Computed values

* Ge(111), with one H on each top Ge atom, after adsorbing 0.8 O per nm², 1.25 nm² cell: r2SCAN+rVV10 (remark: this method missed its lab check on level shifts) ΔE_vac vs. the unmodified surface (referenced to the potential deep in the slab) 0.07 eV